Crystal & Case & Theory & Remark & ε(0/-1) − E$_{VBM}$, 4H-SiC [eV] \\
\hline
a regular C-C bond with added F near the interface of SiO2 on the polar faces of 4H-SiC (model 4) & 1.1 Å into the 4H-SiC from interface 1, the Si face, (0001), of 4H-SiC against SiO2 & HISS & one site in one model; a metastable level in HSE06; the passivant doesn't stay bonded at the defect; the defect moves or rebonds away from this site; its depth differs with its charge; the same calculation in HSE06 missed its lab check & 1.35 \\